{"formula": "Al₂CLaMn₂", "sg": "#123", "case": "neutral antisite C on the Al sublattice, pure-element reservoirs, 24-atom supercell", "xc": "mBEEF", "remark": "doubtful: it includes the strain energy of another functional's geometry", "formation energy [eV]": 1.28}